Simulation summary

When the (001) surface of TiNbAu in P4/nmm (9.2 Å film) is calculated with r²SCAN, the surface formation energy is 1.52 J/m^2.
When monoclinic IrPtGe2 in P2_1/m is calculated with PET-MAD-S 1.6 (machine-learned potential), the isotropic shear modulus μ (Hill approximation) is 64.69 GPa, the Young's modulus E in the Hill approximation is 168.8 GPa, the Hill-averaged Poisson ratio is 0.305, the longitudinal acoustic velocity (polycrystalline average) is 4.103 km s⁻¹, the transverse sound velocity v_t of the polycrystalline aggregate is 2.175 km s⁻¹ and the Debye temperature Θ_D from the average sound velocity is 286.2 K.
We ran HLE17 on BaCuBiAs in P4/nmm and found that its DOS near E_F (about ±0.4 eV) is 0.555 states/eV per atom.
When tetragonal LiSr2RuO6 in I4/m is calculated with r²SCAN, the a-axis length is 5.478 angstrom, the lattice constant c is 7.930 angstrom, the calculated density is 5.292 g/cm^3, the nearest-neighbor distance averaged over all atoms is 2.037 angstrom and the smallest interatomic separation is 1.872 angstrom.